DFT results

At the DFT-PBEsol level, the band of the bend of OH bonded to Si (2 modes per cell) at the reacting site before the step O-H* + MoO2Cl2 → O-MoO2Cl* + HCl on 2×1-reconstructed (100) face of silicon with each row consisting of identically oriented OH–Si–Si–H dimers (slab model with a cell area of 1.2 nm²) (remark: not checked against measurements) shows an infrared intensity (per cell, field normal to the surface) of 66 km/mol.